Simulation summary

| Compound | Space group | Case | Functional | Result |
|---|---|---|---|---|
| ordered K1.5Li0.5NpSe3 | C2/m, #12 | - | r²SCAN+rVV10 | shortest Np–Se distance 2.84 Å; shortest Li–Se distance 2.92 Å; shortest K–Se distance 3.23 Å |
| NiRu2Si | P4/mmm, #123 | 99Ru Mössbauer spectrum | r²SCAN | δ_IS (Ru, rel. to Ru metal) -0.31 mm/s; signed quadrupole coupling constant (QCC) of Ru 0.22 mm/s; main component V_zz of the EFG tensor at Ru 2.82 ×10²¹ V/m²; Ru quadrupolar asymmetry parameter η_Q 0.18 |
| GaCuRuMg | Pmmm, #47 | 99Ru Mössbauer spectrum | r²SCAN | δ_IS (Ru, rel. to Ru metal) -0.59 mm/s; signed quadrupole coupling constant (QCC) of Ru -0.11 mm/s; main component V_zz of the EFG tensor at Ru -1.45 ×10²¹ V/m²; Ru quadrupolar asymmetry parameter η_Q 0.80 |
| KBiSn2Br8 | P2/m | - | r²SCAN+rVV10 | [101]-direction electron mass 0.18 m₀; electron m* at 3° relative to [10−1] 3.3 m₀; effective mass of electrons along the crystallographic b axis 3.3 m₀ |
| Pu2NaK3O9 | P-3m1, #164 | - | r²SCAN shifted to the HSE06 gap | ordinary refractive index at 589 nm 2.33; RI at 589 nm (along c) 2.35 |
| ordered Mg0.5Hg0.5SnAs2 | I-4, #82 | - | r²SCAN+rVV10 | computed lowest direct bandgap 0.17 eV; computed band gap with SOC 0.08 eV |
| Fe3Ti5 | P4/mmm, #123 | - | r²SCAN | average Bader volume per Ti atom 11.5 Å3; average Bader volume per Fe atom 17.2 Å3 |
| BeLuLa3S7 | P6_3, #173 | - | r²SCAN shifted to the HSE06 gap | n_∞ 2.47; optical dielectric constant 6.12; n at 589 nm 2.64; birefringence Δn at long wavelengths 0.001; birefringence at 589 nm 0.014; photon energy at which the direct absorption coefficient reaches 1 μm⁻¹ 2.47 eV |
| Zn2PtLa2 | C2/m, #12 | - | r²SCAN | ε_2 at 0.5 eV excluding the intraband (Drude) term 94; ε_2 at 0.75 eV excluding the intraband (Drude) term 56; ε_2 at 1 eV excluding the intraband (Drude) term 39; ε_2 at 1.25 eV excluding the intraband (Drude) term 31; ε_2 at 1.5 eV excluding the intraband (Drude) term 23; ε_2 at 2 eV excluding the intraband (Drude) term 11 |
| ScAuO3 | Cmmm, #65 | - | r²SCAN | B_0 159 GPa |
| La4NaSe5 | I4/m, #87 | - | r²SCAN+rVV10 | shortest Na–Se distance 2.99 Å; shortest La–Se distance 3.02 Å |
| AgPd5Sb | P4/mmm, #123 | - | r²SCAN | Bader partial charge averaged over Pd sites -0.18 e; Bader partial charge averaged over Ag sites 0.15 e; Bader partial charge averaged over Sb sites 0.73 e |
| Ga4AuPt3Ba2 | P-4m2, #115 | - | r²SCAN | elastic shear modulus 16.9 GPa; Young's modulus of elasticity 47.5 GPa; negative ratio of transverse to axial strain 0.41; ρ 10.3 g cm⁻³; modulus of hydrostatic compression 88.2 GPa; A^U 2.8 |
| CaCuGa5 | P4/mmm | - | r²SCAN | ε_2 at 3 eV excluding the intraband (Drude) term 11; ε_2 at 5 eV excluding the intraband (Drude) term 5.1 |
| Pd2SnSi | P21/m | - | r²SCAN | hyperbolic bandwidth 0.00 eV; average interband ε₂ between 800 and 2500 nm 30 |
| TlUTe2Br | P21/m | - | HSE | computed VBM–CBM gap 1.4 eV |